Q: What does r2SCAN give for a Zn atom (bonded to 5 O; 3.16 Å from the defect) at an O vacancy holding two H (charge +2; as one H on metal and a hydroxyl; the missing O was bonded to 2 In and 2 Zn; nearest metals Zn at 1.9 Å, In at 2.0 Å, In at 2.3 Å, Zn at 3.0 Å and Zn at 3.5 Å) in amorphous InZnO_x (In/Zn = 1/2) (remark: such values missed their lab check; a learned potential made the glass)?
A: The quadrupole coupling C_Q of ⁶⁷Zn is -14.9 MHz and the field-gradient asymmetry η is 0.37.

Q: What does r2SCAN+rVV10 give for one Kr atom in Si$_{42}$C$_{10}$O$_{64}$ model of amorphous silicon oxycarbide containing 9 at.% carbon and no hydrogen (static geometry at the minimum-energy site of one simulation cell, centre 3.57 Å from the closest atom of the guest-free glass, closest contact Kr···O = 3.57 Å) (remark: the glass is a bond-switching model)?
A: The Bader charge of Kr is 0.01 e, the largest displacement of an atom of the glass is 0.01 Å and the strain energy of the glass is 0.00 eV.

Task: estimate the r2SCAN+rVV10 result for one Sr atom on free-standing monolayer h-BN with a four-atom hole (one N and its three neighbours) (where it lands).
Answer: Bader charge of Sr 1.65 e, Hirshfeld moment of Sr 0.00 μB, net spin moment 0 μB, shortest Sr-N distance 2.57 Å and shortest Sr-B distance 2.88 Å

Task: estimate the r2SCAN+rVV10 result for a 4-atom Ag cluster on TiN(111), with a full layer of O in the places of the next N (unreacted with the surface) (remark: this method missed its lab check; an idealized termination).
Answer: energy of the heaped or upright form less the flat-lying form -0.50 eV

Q: What does r2SCAN+rVV10//rev-vdW-DF2 give for Al-terminated RuAl(100) slab with adsorbed cyclo[CH$_2$CH$_2$CH$_2$CH$_2$CH$_2$] (remark: the same calculation in rev-vdW-DF2 missed its lab check on binding energies)?
A: The harmonic free energy of adsorption at 10 Pa (200 °C) is 0.72 eV, the harmonic free energy of adsorption at 10 Pa (300 °C) is 0.94 eV and the harmonic free energy of adsorption at 10 Pa (400 °C) is 1.17 eV.

Q: What does DD-RSH-CAM give for the Ta interstitial (Ta$_\text{i}$) in HfZrO$_4$ (HZO) [Cmmm]?
A: The distance from the Ta atom to its nearest neighbour, O (charge -1) is 2.16 Å, the distance from the Ta atom to its nearest neighbour, O (charge -2) is 2.17 Å and the distance from the Ta atom to its nearest neighbour, O (charge -3) is 2.18 Å.

Q: What does ωB97M-V//ωB97X-D3(BJ) give for gaseous PFCl (name: chlorofluorophosphorus)?
A: The change in the cation's energy on relaxing from the neutral's geometry is -0.24 eV and the change in the anion's energy on relaxing from the neutral's geometry is -0.25 eV.

Task: estimate the harmonic transition-state theory on optB88-vdW//rev-vdW-DF2 result for the formation of CH* and adsorbed atomic carbon from CHC* on ruthenium (0001) precovered with N at an areal density of 3.9 at./nm² (A = 1.02 nm²) (remark: the same calculation in rev-vdW-DF2 missed its lab check on clean surfaces' barriers; the layer rearranges into a higher form than its reference, and a lower one may exist; the search may have missed a lower arrangement of the layer).
Answer: log10 of the forward rate constant in s⁻¹ (200 °C) 0.4, log10 of the forward rate constant in s⁻¹ (300 °C) 2.6, log10 of the forward rate constant in s⁻¹ (400 °C) 4.1 and log10 of the backward rate constant in s⁻¹ (300 °C, per site at unit coverages) 5.3